First-principles data

Formula & Space group & Case & Method & Remark & Result \\
\hline
bare (100)-oriented MgO surface & - & ordered monolayer of the alcohol C4H10O (R-OH → RO* + H*, R = butyl, H* on a surface anion) & rev-vdW-DF2 & this kind of calculation missed its lab check; at one density or more, protons moved, so the layer isn't quite the equation's product & most favourable monolayer density in terms of energy per molecule (of 3.25, 3.79 and 4.55) 3.25 molecules/nm² \\
RhAl & Pm-3m & Y migration by the vacancy mechanism, on Al's site, paired with a vacancy of Al & optB86b-vdW on r2SCAN geometries & not checked against measurements; an upper bound; activation energies built on it missed their lab check & migration barrier in all three dimensions 1.81 eV; peak energy of the highest impurity–vacancy exchange step, measured from the most strongly bound impurity–vacancy pair 1.43 eV \\
α-AlF3(11-20) & - & ligand transfer F* + SiCl4 → Cl* + SiFCl3, which hands Cl to a top Al atom (originally bonded to 5 F), 1.39 nm² cell & r2SCAN+rVV10 & not checked against measurements & energy of adsorption before the reaction step (negative if bound) -0.78 eV; energy of reaction between the separated reactants and the separated products -0.27 eV; reaction energy with products still adsorbed, relative to the separated reactants -0.87 eV; ΔE$_{des}$ of the gaseous product 0.60 eV \\
gas-phase silylation Ni(dmap)2 + SiH2Cl2 → Ni(SiHCl2)(dmap) + Hdmap & - & Hdmap: 1-dimethylamino-2-propanol, dmap: 1-dimethylamino-2-propoxide & PW6B95-D3(BJ)//ωB97X-D3(BJ) & not checked against measurements; a ground state's spin is unsure & Δ$_{r}$H(298 K) 114.9 kJ/mol \\
SiH$_{3}$N(CH$_{3}$)$_{2}$ adsorbed on the mixed cobalt/silicon-terminated (100) face of CoSi already covered with 3.4 N(CH$_{3}$)$_{2}$ species per square nanometer & - & in-plane cell area 1.17 nm² & optB88-vdW//rev-vdW-DF2 & the same calculation in rev-vdW-DF2 missed its lab check on clean surfaces; the layer rearranges into a higher form than its reference, and a lower one may exist; it may split as it lands & adsorption energy E$_{ads}$ (negative = bound) -1.14 eV \\
O_i near the SiO$_{2}$/GaN interfaces (polar faces of GaN) & - & 0.2 Å into the GaN from interface 1, the Ga face, (0001), of GaN against SiO2, bonded to 2 Ga + 1 N at charge +2, bonded to 3 Ga at charge -2 & HISS & one site in one model; shallow levels aren't counted & stable charge state q at E$_{F}$ = E$_{V}$ (GaN) 1 e; stable charge state at the CBM of GaN -2 e \\
SiH$_{3}$CH$_{3}$(ads) → CH$_{3}$(ads) + SiH$_{3}$(ads) on the Si-terminated (111) surface of NiSi$_{2}$ at a PF$_{3}$ precoverage of 1.7 nm⁻² & - & in-plane cell area 1.15 nm² & r2SCAN+rVV10//rev-vdW-DF2 & the same calculation in rev-vdW-DF2 missed its lab check on clean surfaces' barriers & forward barrier E$_{a}$,fwd, referenced to the adsorbed reactant 1.61 eV; E$_{TS}$ − E(gas-phase reactant) 1.30 eV \\
Si$_{0.5}$Ge$_{0.5}$ grown pseudomorphically on Si(001) & - & Si atom (bonded to 4 Si at 2.34 to 2.35 Å; 2.6 Å from the defect's centre; 7.5 Å into the Si from the interface) at interstitial H (charge -1; 7.3 Å into the Si from the interface) in a stack & PBEsol ΔSCF on HSE06 geometries & atoms' shifts narrowly missed their lab check; one small model of the interface; the frozen core made Si's shifts 12% too large in test molecules; includes this model's interface dipole & Si 2p core-level shift relative to the mean binding energy inside defect-free Si$_{0.5}$Ge$_{0.5}$ -0.42 eV; Si 2p ΔBE (initial-state part, ref. mean BE inside Si$_{0.5}$Ge$_{0.5}$ without the defect) -0.45 eV; contribution of final-state effects to the silicon 2p XPS peak shift from the mean position inside the Si$_{0.5}$Ge$_{0.5}$ without the defect 0.03 eV \\
bare (110)-oriented RuO$_{2}$ surface & - & ordered monolayer of the thiol C12H26S (R-SH → RS* + H*, R = dodecyl, H* on a surface anion), molecular coverage 5.1 nm⁻², 2 per periodic cell & r2SCAN+rVV10 on rev-vdW-DF2 geometries & not checked against measurements; r2SCAN+rVV10's magnetism here may be an artefact & φ (uncoated substrate) 5.60 eV \\
(110) surface of silicon with every outermost atom terminated by a single hydrogen atom & - & etch step (*Si)(*SiH)2SiI + HI(g) → (*SiH)2SiI2 + *SiH (HI breaking the Si-Si back bond), simulation cell of 1.25 nm² & HSE06-D3(BJ)//r2SCAN+rVV10 with a CCSD(T) cluster correction & r2SCAN+rVV10 missed its lab check on barriers & activation energy E$_{a}$ with respect to the adsorbed reactant state 2.77 eV; relative TS energy (separated reactants = 0) 2.54 eV; backward barrier 2.83 eV; overall activation barrier ΔE‡ (largest uphill difference between any state and a subsequent one) 2.77 eV \\
non-crystalline ZnSnO$_{3}$ & - & reaction Zn-O + NH3 → Zn-NH2 + H-O of one molecule with one Zn-O bond, for one 2.01 Å bond chosen for a low-energy transition state, attacked Zn bonded to 4 O, leaving O bonded to 2 Sn and 1 Zn at 98° and 132° to that bond & r2SCAN on r2SCAN+rVV10 geometries & barely checked against measurements; a learned potential made the glass; other bonds change too; probably about 0.2 eV too low, to judge by coupled cluster on molecules; the search is unsure in glasses with a metal; a higher saddle may lie on the way & activation energy relative to the molecule's lowest-energy state next to the bond 0.60 eV \\
Pt(111)/w-Al$_{0.67}$Sc$_{0.33}$N(0001)/Pt(111) capacitor in short circuit & - & 8 cation planes thick, ordered alloy with zigzag chains of the rarer cation, fcc Pt strained to fit the film, abrupt single-domain model, polarized from bottom to top, with one added H atom in the top electrode, one per 55 Å², neutral cell & RPBE on r2SCAN+rVV10 geometries & not checked against measurements & energy to add one H relative to H$_{2}$ at 0 K, uncorrected 0.42 eV \\
cubic AlN & #216 & Bi_N at the (111) intrinsic stacking fault, charge q = 0, vs. the same site in the bulk crystal & r2SCAN (VASP) & not checked against measurements & relative defect energy ΔE at a hexagonal (h) site 0.3 Å from the fault mid-plane towards the anion-polar face 0.350 eV; E$_{site}$ at d = 2.2 Å from the fault center (cation-face side, hexagonal layer) 0.079 eV; site energy at 2.8 Å from the fault center toward the anion face (cubic stacking) 0.117 eV; E$_{seg}$ (cubic stacking, 4.7 Å from the fault midplane toward the cation face) -0.169 eV; E$_{seg}$ (cubic stacking, 12.3 Å from the fault midplane toward the cation face) 0.011 eV \\
bixbyite In$_{2}$O$_{3}$ & #206 & indium-site technetium, charge +3, spin 1/2, on the In site with 6 O at a mean 2.19 Å, about C2 symmetry, nucleus: Tc with 6 O at 1.78 to 2.18 Å, part of the defect and with the most spin & DD-PBE0 on HSE06 geometries & - & Voronoi spin population of the atom 0.775 electrons \\
reaction MoH2(EtCp)2* → MoH2(cyclo[C(CH2CH2)CHCHCHCH])(EtCp)* + H* on Mo(110) precovered with 9.1 NH per nm² & - & in-plane cell area 1.75 nm² & harmonic transition-state theory on optB88-vdW//rev-vdW-DF2 & the same calculation in rev-vdW-DF2 missed its lab check on clean surfaces' barriers; the layer has a lower arrangement that the search missed; the program warned about an electronic state; the layer rearranges into a higher form than its reference, and a lower one may exist; may be too fast, as any rise to the separated fragments isn't counted & log10(reaction probability per collision from the gas) at 300 °C, site blocking by the layer ignored 0.0 \\
alpha-Al$_{2}$O$_{3}$ & - & aluminum-site zirconium paired with oxygen-site fluorine, most stable geometry for each charge state & DD-r2SCAN & the supercell may bias an open shell's anisotropy; not checked against measurements & ∂E^f/∂ε$_{biax}$, (001) plane, tensile ε > 0, q = -1, E$_{F}$ = VBM -592 meV/%; dE_f/dε for uniaxial stress ∥ [100] (ε > 0 in tension, q = -1, E$_{F}$ = E$_{VBM}$, min. over orientations) -256 meV/%; maximum strain derivative of the defect formation energy over orientations, uniaxial tension along [100], charge state -1, Fermi level at the VBM -130 meV/% \\
trigonal Ta$_{2}$C & #164 & tantalum-site niobium, chemical-potential range limited by precipitation of the pure elements or by vacancies forming spontaneously, without other compounds as competing phases & RPBE on r2SCAN geometries & not checked against measurements & solution energy of Nb under Ta-rich conditions, relative to bulk Nb 0.15 eV; solution energy of Nb under C-rich conditions, relative to bulk Nb -0.84 eV \\
SiO$_{2}$/Si(110) & - & Si dangling bond (backed by three Si, a centre of the Pb family) near the interface, 0.9 Å into the Si from interface 1, total charge 0, reaction: Si• + H2S → Si-SH + H & r2SCAN & one path at one site in one model; the bonds that change differ from those named; the released atom ends up bonded, not free; the products have a lower arrangement; not checked against measurements & backward barrier 0.56 eV \\
Al(CH$_{3}$)$_{3}$* on Al/Co-terminated CoAl(110) precovered with 6.6 Cl*/nm² & - & in-plane cell area 0.91 nm² & r2SCAN+rVV10//rev-vdW-DF2 & the same calculation in rev-vdW-DF2 missed its lab check on clean surfaces; the slab's lower magnetic state isn't used & adsorption energy E$_{ads}$ (negative = bound) -0.52 eV \\
wurtzite GaN & #186 & fluorine in an interstitial position paired with gallium-site boron, charge -1, C3v symmetry, local vibrational mode: the 7th highest of 7, in a phonon gap & r2SCAN & - & proportion of the vibrational mode's kinetic energy localised on the fluorine of the defect 0.34; proportion of the vibrational mode's kinetic energy localised on the boron of the defect 0.13; fraction of the mode's kinetic energy on one N atom 2.16 Å from the defect F atom 0.10; modal KE fraction (nearby N, maximum of 3 values) 0.05; modal KE fraction (nearby N, 2nd highest value of 3) 0.04; fraction of the mode's kinetic energy on one N atom 1.62 Å from the defect B atom 0.04 \\
wurtzite ZnO & #186 & hydrogen in an interstitial position paired with oxygen-site nitrogen, net spin moment: 1 μB for charge +3, 0 μB for charge +2 & HISS & one charge is never the lowest (negative U); the pair isn't bound at some charges; this method missed its lab check & triple donor level (3+/2+) above E$_{v}$ 0.73 eV; triple donor level (3+/2+) below E$_{c}$ 2.73 eV \\
quartz (SiO$_{2}$) & #154 & silicon vacancy defect paired with silicon-site zirconium, total spin moment of 0 μB in the -2 charge state and 1 μB in the -3 charge state, with a metastable structure in the -2 charge state & r2SCAN & it has rearranged away from the named sites; the same atoms are lower as another defect; one charge is never the lowest (negative U); an unsure charge correction & generalized coordinate change ΔQ, charge states -2/-3 8.36 amu^½ Å; max. atomic displacement, -2/-3 0.86 Å \\
a-In–Ga–Zn–O with cation ratio In:Ga:Zn = 1:4:1 & - & O atom (bonded to 3 Ga; 2.48 Å from the defect) at interstitial H (charge +1; as a hydroxyl; nearest metals Zn at 2.4 Å, Ga at 2.5 Å, Ga at 2.5 Å, In at 2.7 Å and In at 2.8 Å) & LAK on r2SCAN geometries & such values missed their lab check; a learned potential made the glass & oxygen-17 quadrupolar coupling C_Q 4.39 MHz \\
zinc-blende GaAs & F-43m & Sn on As's site, charge 0, spin 1/2, about C1 symmetry, nucleus: As with 4 Ga at 2.45 to 2.47 Å, 3.99 Å from the atom with the most spin & PBEsol on HSE06 geometries & probably depends on the cell's size; sensitive to the k-mesh & Voronoi spin population of the atom 0.037 electrons \\
TiN & #225 & ordered substitutional alloy with Ir occupying 1/8 of the Ti sites, neutral Ti7IrN8 cell of symmetry Fm-3m, in tension along [100], other stresses relaxed & PBEsol & - & true axial stress σ$_{t}$ under 15% tensile strain 22.1 GPa; true axial stress σ$_{t}$ under 17.5% tensile strain 24.5 GPa; true axial stress σ$_{t}$ under 20% tensile strain 25.8 GPa; true axial stress σ$_{t}$ under 22.5% tensile strain 26.1 GPa; true axial stress σ$_{t}$ under 25% tensile strain 25.9 GPa; true axial stress σ$_{t}$ under 27.5% tensile strain 25.2 GPa \\
bare Ge(100), with buckled dimers (p(2×2)) & - & C atom (in C8H13Pt; bonded to 3 H and C) of reacted Pt(MeCp)Me3 (split into C8H13Pt (on Ge) and CH3 (on Ge)), coverage 0.78 per nm² & PBEsol ΔSCF on r2SCAN+rVV10 geometries & its lab check passed, but had no case like this; other products may be lower & C 1s core ionization energy (relative to the vacuum level of the surface with no adsorbate, calibrated using one experimental peak) 290.28 eV \\
TS1 in water for HF breaking the Si-O linkage of Si(CH$_{3}$)(OH)$_{2}$-OSiH$_{3}$ (cluster model for a low-k organosilicate dielectric) & - & 1 further explicit water, etchant at 1 mol/L, associative path; at this point: Si-F forms and 2 H transfers & ωB97M-V/SMD//B3LYP-D4 & - & Wiberg bond index (WBI) for the Si-O bond to the departing group 0.59; IAO atomic charge at the Si centre 1.82 e; leaving-oxygen IAO charge -1.05 e; Wiberg index of the developing Si···F bond 0.32 \\
monoclinic ZrO$_{2}$ & #14 & fluorine in an interstitial position paired with zirconium-site niobium, charge -2, spin 1, about C1 symmetry, nucleus: Zr with 7 O at 2.08 to 2.25 Å, 3.51 Å from the atom with the most spin & PBEsol on HSE06 geometries & hardly checked against measurements for such a metal; the isotropic part lacks core polarization & b(⁹¹Zr) (axial hf coupling, A∥ = a + 2b) -0.31 MHz \\
interstitial H near the interfaces of the ZrO$_{2}$/SiO$_{2}$/Si(001) structure & - & interface 2, first SiO$_{2}$/ZrO$_{2}$ contact, site 2.1 Å inside a-SiO$_{2}$, coordinated by 1 O at q = +1, by 1 Zr at q = -1 & HISS & one site in one model; the same calculation in HSE06 missed its lab check & E$_{t}$ − E$_{v}$ (+1/-1), Si 0.68 eV \\
gaseous PH2Ph & - & name: phenylphosphine & binary-encounter-Bethe (BEB) theory on Hartree-Fock orbitals with an ωB97M-V threshold & this method missed its lab check & σ$_{max}$ (total electron-impact ionization) 16.6 Å² \\
tin substituted for aluminum at the (112)[1$\bar{1}$0] symmetrical tilt grain boundary in theta-CuAl$_{2}$ & - & one segregated atom for every 0.83 nm² of boundary & PBEsol & not checked against measurements; the fracture surfaces are metastable & ΔW$_{sep}$ per solute atom (Rice-Wang), solute at the most stable site of either fracture surface, negative for embrittlement -1.08 eV \\
titanium-doped HfO$_{2}$, orthorhombic, space group Pbcn (No. 60), 12.5% cation-site doping & - & 0% biaxial strain relative to the polar phase's (001) plane, lowest-energy orientation for this phase, one Hf$_{28}$Ti$_{4}$O$_{64}$ SQS cell & PBEsol & not checked against measurements & minimum pseudocubic lattice parameter 4.977 Å; intermediate pseudocubic lattice parameter 5.208 Å; pseudocubic long-axis length 5.578 Å \\